orthorhombic chromium tantalate (CrTaO$_4$) in Cmmm
functional: r2SCAN+U
lowest zone-centre optical mode frequency: 70 cm-1

Ba2MnTiO6 in Fm-3m
functional: r2SCAN+U
lowest zone-centre optical mode frequency: -73 cm-1